DFT results

CCSD(T)//ωB97X-D3(BJ) run on the gas-phase dissociative electron attachment e⁻ + CoCl(OH) → Co(OH) + Cl⁻ (remark: not checked against measurements) finished: reaction threshold energy from thermochemistry at 0 K = 1.06 eV
PBE0-D3(BJ)//ωB97X-D3(BJ) run on gas-phase ion-pair formation e⁻ + Sb(iPr)Cl2 → SbCl2⁻ + iPr⁺ + e⁻ (remark: not checked against measurements; a ground state's spin is unsure) finished: reaction threshold energy from thermochemistry at 0 K = 7.78 eV
PBE0-D3(BJ)//ωB97X-D3(BJ) run on the gas-phase dissociative electron attachment e⁻ + BCl(AsH3) → B(AsH3) + Cl⁻ (remark: not checked against measurements; the neutral has a lower form) finished: reaction threshold energy from thermochemistry at 0 K = 1.35 eV
ωB97M-V//ωB97X-D3(BJ) run on gas-phase dissociative electron attachment e⁻ + Al(CH2Ph)Cl2 → Al(CH2Ph)Cl⁻ + Cl (remark: not checked against measurements) finished: reaction threshold energy from thermochemistry at 0 K = 3.23 eV
CCSD(T)//ωB97X-D3(BJ) run on the gas-phase dissociative ionization e⁻ + SnH2(NHMe2) → SnH(NHMe2)⁺ + H + 2 e⁻ (remark: not checked against measurements) finished: reaction threshold energy from thermochemistry at 0 K = 8.69 eV
CCSD(T)//ωB97X-D3(BJ) run on the gas-phase ion-pair formation e⁻ + IrCl(CO)2 → IrCl(CO)⁻ + CO⁺ + e⁻ (remark: not checked against measurements) finished: reaction threshold energy from thermochemistry at 0 K = 13.18 eV
r²SCAN-D4//ωB97X-D3(BJ) run on gas-phase DEA reaction InCl(OH) + e⁻ → In(OH)⁻ + Cl (remark: not checked against measurements) finished: reaction threshold energy from thermochemistry at 0 K = 2.00 eV
r²SCAN-D4//ωB97X-D3(BJ) run on the gas-phase dissociative ionization e⁻ + RuF2Cl → RuF2⁺ + Cl + 2 e⁻ (remark: not checked against measurements) finished: reaction threshold energy from thermochemistry at 0 K = 12.97 eV
CCSD(T)//ωB97X-D3(BJ) run on gas-phase electron-impact dissociative ionization TiF2Cl2 + e⁻ → Cl⁺ + TiF2Cl + 2e⁻ (remark: not checked against measurements; some of this molecule's thresholds have a large triples correction) finished: reaction threshold energy from thermochemistry at 0 K = 16.89 eV
r²SCAN-D4//ωB97X-D3(BJ) run on gas-phase dissociative ionization e⁻ + SiH2Ph → SiHPh⁺ + H + 2 e⁻ (remark: not checked against measurements) finished: reaction threshold energy from thermochemistry at 0 K = 10.63 eV
PBE0-D3(BJ)//ωB97X-D3(BJ) run on gas-phase dissociative electron attachment e⁻ + TiCp(NH2) → TiCp + NH2⁻ (remark: not checked against measurements; a ground state's spin is unsure) finished: reaction threshold energy from thermochemistry at 0 K = 3.60 eV
r²SCAN-D4//ωB97X-D3(BJ) run on gas-phase dissociative electron attachment e⁻ + Li(dmae) → Li + dmae⁻, dmae: 2-dimethylaminoethoxo (remark: not checked against measurements) finished: reaction threshold energy from thermochemistry at 0 K = 2.30 eV
ωB97M-V//ωB97X-D3(BJ) run on electron-impact fragmentation of MoBr2(CO) gas into the anion MoBr2⁻ and the cation CO⁺ (remark: not checked against measurements) finished: reaction threshold energy from thermochemistry at 0 K = 12.65 eV
B2GP-PLYP-D3(BJ)//ωB97X-D3(BJ) run on the gas-phase dissociative electron attachment e⁻ + IrO2H → Ir(O)H⁻ + O (remark: not checked against measurements) finished: reaction threshold energy from thermochemistry at 0 K = 4.21 eV
r²SCAN-D4//ωB97X-D3(BJ) run on the gas-phase ion-pair formation e⁻ + RuF2(OH) → RuF2⁺ + OH⁻ + e⁻ (remark: not checked against measurements) finished: reaction threshold energy from thermochemistry at 0 K = 11.27 eV
ωB97M-V//ωB97X-D3(BJ) run on the gas-phase ion-pair formation e⁻ + C3F3 → CF2⁺ + C2F⁻ + e⁻, parent molecule: trifluoropropargyl radical (remark: not checked against measurements) finished: reaction threshold energy from thermochemistry at 0 K = 12.17 eV